Simulation summary

With r2SCAN+D3(BJ), we obtain for the point defect Hg_Ga (site 2 of 4) in Ga4TeSe2S in P3m1 (on 1 of 16 sublattice sites) (remark: doubtful: the moment doesn't fit the electron count, so bands are partly filled on this k-mesh) a net spin moment of the cell of 0.559 μB and a largest spin moment on one atom of 0.035 μB.
Calculations on WMoPb2O8 in I-4 with BLYP yield a volume of 16.4 Å³/atom.